Simulation summary

reaction Ru(cyclo[C(CH2CH2)CHCHCHCH])(dmpd)* → Ru(dmpd)* + cyclo[C(CH2CH2)CHCHCHCH]* on Ru(10-11), dmpd: 2,4-dimethylpentadienyl | rev-vdW-DF2 (remark: this method missed its lab check) | ETS − EIS, with the adsorbed reactant as initial state 0.27 eV
surface step [AlH(Me-amd)]_ads → [AlH]_ads + [Me-amd]_ads on the Ni(111) facet, Me-amd: N,N'-dimethylacetamidinate | RPBE//rev-vdW-DF2 | ETS − EIS, with the adsorbed reactant as initial state 0.11 eV
CHC(O)CHC(C)O* dissociation to CC(O)CHC(C)O* + H* at the (111) surface of molybdenum | rev-vdW-DF2 (remark: this method missed its lab check) | ETS − EIS, with the adsorbed reactant as initial state 0.91 eV
elementary step SiF₂N(CH₃)₂* + * → N(CH₃)₂* + SiF₂* on Si-terminated TaSi₂(101̄2) | rev-vdW-DF2 (remark: this method missed its lab check) | ETS − EIS, with the adsorbed reactant as initial state 0.79 eV
the reaction SiHOC(CH3)(CHC(CH3)(O))* → acac* + SiH* on Ni/Si-terminated NiSi(010) (axes b < a < c), acac: acetylacetonate | rev-vdW-DF2 (remark: this method missed its lab check) | ETS − EIS, with the adsorbed reactant as initial state 0.06 eV
decomposition of surface-bound Ru(CO)₅ to Ru(CO)₄* and CO* on Ru/Si-terminated CsCl-type RuSi (110) | r2SCAN+rVV10//rev-vdW-DF2 (remark: the same calculation in rev-vdW-DF2 missed its lab check; it probably has a faster way to split; further bonds break past the saddle) | ETS − EIS, with the adsorbed reactant as initial state 0.21 eV | ETS − E(gas-phase reactant) -2.00 eV
the reaction Pt(CH2CHCH)* → Pt* + CH2CHCH* on Si-terminated PtSi(011) (axes b < a < c) | RPBE//rev-vdW-DF2 | ETS − EIS, with the adsorbed reactant as initial state 0.16 eV
the reaction RhCp(CO)2* → RhCp(CO)* + CO* on Al/Rh-terminated RhAl(110) | r2SCAN+rVV10//rev-vdW-DF2 (remark: the same calculation in rev-vdW-DF2 missed its lab check) | ETS − EIS, with the adsorbed reactant as initial state 0.23 eV | ETS − E(gas-phase reactant) -2.75 eV
reaction Ir(cyclo[CH2CHCHCHCHCH])(MeCp)* → Ir(MeCp)* + cyclo[CH2CHCHCHCHCH]* on Ir(111) | optB88-vdW//rev-vdW-DF2 (remark: the same calculation in rev-vdW-DF2 missed its lab check; the barrier may be far too high, as the path may not begin at the reactant's lowest pose) | ETS − EIS, with the adsorbed reactant as initial state 0.63 eV
the reaction CHNCH* → HCN* + CH* on Si-terminated tetragonal MoSi2(112) | RPBE//rev-vdW-DF2 (remark: the surface itself rearranges) | ETS − EIS, with the adsorbed reactant as initial state 1.19 eV
Co(CO)₃* dissociation into Co(CO)₂* and CO* on the Co/Si-terminated CoSi₂(110) surface | r2SCAN+rVV10//rev-vdW-DF2 (remark: the same calculation in rev-vdW-DF2 missed its lab check) | ETS − EIS, with the adsorbed reactant as initial state 0.44 eV
the reaction SiCl3CH3* → CH3* + SiCl3* on Si-terminated HfSi(210) (axes b < c < a) | RPBE//rev-vdW-DF2 (remark: only an estimate, as no saddle converged; the reactant is unbound in this method, so this means little) | ETS − EIS, with the adsorbed reactant as initial state 1.45 eV
Ta(NH)I₅(ads) → TaI₅(ads) + NH(ads) on ε-TaN(101̄1) (N termination) | RPBE//rev-vdW-DF2 (remark: a pose with a barely broken bond is lower; the path may rise further; the barrier may be far too high, as the path may not begin at the reactant's lowest pose; only an estimate, as no saddle converged; a reactant or product has no intact minimum) | ETS − EIS, with the adsorbed reactant as initial state 0.02 eV
SiC* → C* + Si* on Al/Co-terminated CoAl(110) | rev-vdW-DF2 (remark: this method missed its lab check) | ETS − EIS, with the adsorbed reactant as initial state 0.37 eV
the reaction CH* → C* + H* on Pt(111) | RPBE//rev-vdW-DF2 | ETS − EIS, with the adsorbed reactant as initial state 1.36 eV
Ti(NH)I* → TiNI* + H* on N/Ti-terminated TiN(100) | r2SCAN+rVV10//rev-vdW-DF2 (remark: the same calculation in rev-vdW-DF2 missed its lab check; the barrier may be too low, as DFT didn't follow the whole path) | ETS − EIS, with the adsorbed reactant as initial state 0.97 eV
bond scission in SiI₂* yielding SiI* + I* on Si-terminated TiSi(210) (axes chosen so that b < c < a) | optB88-vdW//rev-vdW-DF2 (remark: the same calculation in rev-vdW-DF2 missed its lab check; a bond is so stretched that an adsorbate may be little more than its pieces; the top lies below the separated reactants or products) | ETS − EIS, with the adsorbed reactant as initial state 0.07 eV
the reaction cyclo[CH(O)CHCH2CH2CHCH]* → chd* + O* on Rh(211), chd: 1,3-cyclohexadiene | rev-vdW-DF2 (remark: this method missed its lab check) | ETS − EIS, with the adsorbed reactant as initial state 0.41 eV
formation of Ir(CO)₂* and CH₃C(O)CHC(CH₂)O* from Ir(CH₃C(O)CHC(CH₂)O)(CO)₂* on IrAl(110) terminated by both Al and Ir atoms | rev-vdW-DF2 (remark: this method missed its lab check) | ETS − EIS, with the adsorbed reactant as initial state 1.03 eV
reaction TiBr* → Ti* + Br* on Si-terminated C54-TiSi2(111) precovered with 8.8 Si per nm², 1.36 nm² cell | rev-vdW-DF2 (remark: this method missed its lab check on clean surfaces' barriers) | ETS − EIS, with the adsorbed reactant as initial state 1.00 eV | reverse barrier height, Eb,rev, from products at infinite separation on the surface 0.18 eV | change in transition-state energy from the clean surface, with both energies relative to the gas -0.07 eV
decomposition of adsorbed Ni(CH₃NC(CH₂)NCH₃) to an adsorbed Ni atom and adsorbed CH₃NC(CH₂)NCH₃ on the Si-terminated (111) surface of NiSi₂ | r2SCAN+rVV10//rev-vdW-DF2 (remark: the same calculation in rev-vdW-DF2 missed its lab check) | ETS − EIS, with the adsorbed reactant as initial state 0.92 eV
detachment of N(CH₃)₂ from the Mo center of Mo(N(CH₃)₂)(NH)* yielding Mo(NH)* and N(CH₃)₂* on the Mo/N termination of β-Mo₂N(001) | optB88-vdW//rev-vdW-DF2 (remark: the same calculation in rev-vdW-DF2 missed its lab check) | ETS − EIS, with the adsorbed reactant as initial state 1.68 eV
elementary step C₂H₄* → 2CH₂* on silicon-terminated IrSi(011) (indexed with b < a < c) | rev-vdW-DF2 (remark: this method missed its lab check) | ETS − EIS, with the adsorbed reactant as initial state 1.50 eV | ETS − E(gas-phase reactant) 0.34 eV
the reaction WOF* → WF* + O* on W(110) | optB88-vdW//rev-vdW-DF2 (remark: the same calculation in rev-vdW-DF2 missed its lab check) | ETS − EIS, with the adsorbed reactant as initial state 0.88 eV